DFT results

compound; symmetry; case; theory; result
germanium-I; -; (110) surface, slab thickness 18.3 Å, H-passivated; DFT (PBE); CBM depth below vacuum 4.0 eV
magnesium lead oxide MgPbO₂; No. 99; -; HSE06@PBE; calculated band gap 2.5 eV
Si4C3Sn; P3m1; -; rSCAN; calculated band gap 0.0 eV
TiTaNbHf₂C₅; No. 44; -; PET-MAD-S 1.6 (machine-learned potential); K_0 245 GPa